Computed values

a shorted capacitor of polar (Pca21) Hf0.5Zr0.5O2 (001) between V-ended VN(111) electrodes, 8 cation planes thick, ordered alloy, rock-salt VN strained to fit the film, abrupt single-domain model, polarization counted from cubic fluorite, polarized from bottom to top, with one O moved from the film's outermost layer into the electrode at the top interface, one per 79 Å², neutral cell
functional: r2SCAN+rVV10
remark: not checked against measurements; an electrode reconstructed; the vacancy moved or changed its form; the defect may be spread over several sites
post-relaxation distance between the moved O and the closest N: 2.68 Å